First-principles data

Hf3Ti3CoSeS in P-6, +1.6% biaxial strain in the (0001) plane by hybrid DFT (HSE06) -> volume 16.6 Å³ per atom
Ti3Co4Cu in R-3m by DFT (PBEsol) -> volume 12.0 Å³ per atom
ZnCdHg₄S₂Se₄ in Cm, no. 8, +1.5% biaxial strain in the (100) plane by DFT (r2SCAN) -> volume 27.4 Å³ per atom
K₂Cd₂STeSe in Cm, no. 8, +0.75% biaxial strain in the (001) plane by CHGNet 0.3.0 (machine-learned potential) -> volume 33.7 Å³ per atom
Cd₂AsCl in R3m, no. 160 by DFT (r2SCAN) -> volume 29.6 Å³ per atom
Al₄N₂AsSb in Pmm2, no. 25, -2% biaxial strain in the (100) plane by DFT (r2SCAN) (remark: doubtful: the k-mesh, or the interpolation on it, may be too coarse) -> volume 16.3 Å³ per atom
SnSiGeO₆ in P1, no. 1, +2.4% biaxial strain in the (010) plane by DFT (r2SCAN) -> volume 14.7 Å³ per atom
Ca₂MgCu₂ in Immm, no. 71 by PET-OMat-S (machine-learned potential) -> volume 23.1 Å³ per atom